According to r2SCAN meta-GGA, Ag2CuNbTe4 in P-42m has a calculated least direct gap of 1.54 eV and a calculated band gap with spin-orbit coupling of 1.05 eV.
At the HSE06 hybrid DFT level, Zr2N2Se in I4/mmm shows a calculated least direct gap of 1.96 eV, a calculated band gap with spin-orbit coupling of 1.31 eV, a density of 6.00 g/cm³ and an energy above competing phases of 194 meV/atom.
According to HSE06 hybrid DFT, BiMnS3SbSe in Cmc21 has a calculated least direct gap of 1.85 eV.
At the HSE06 hybrid DFT level, HNa7O4 in R3m shows a calculated least direct gap of 3.14 eV.